Simulation summary

[r2SCAN on r2SCAN+rVV10 geometries] hydroxylated monoclinic HfO2(001) surface (7.6 bridging OH/nm²), surface Hf atom (bonded to 6 O; 1.2 Å below the surface's top heavy atom; one of 4 alike): ground-state Bader charge of Hf = 2.61 e, Hf Bader charge (core-hole state, incl. hole charge) = 2.76 e